DFT results

1. lithium iron nitride [No. 15]: DFT-r2SCAN electronic DOS in a window of about ±0.4 eV centered on the Fermi energy 0.390 states/eV per atom, spin polarisation near the Fermi level 49.40 %, maximum local spin moment 2.167 Bohr magnetons
2. (11-20)-oriented Al1 In1 P2 surface [No. 160], film thickness 8.0 Å: DFT-HSE06 electron affinity (EA) 3.84 eV